DFT results

| crystal | space group | functional | result |
|---|---|---|---|
| Bi1 Ge1 La4 Te2 | No. 10 | r²SCAN+rVV10 | elastic constant C11 96.2 GPa; elastic constant C12 29.5 GPa; elastic constant C13 43.5 GPa; elastic constant C22 101 GPa; elastic constant C23 44.5 GPa; elastic constant C33 86.2 GPa |
| La6SbP2Te3 | C2/m | r²SCAN+rVV10 | N(E_F) 0.39 per eV per atom |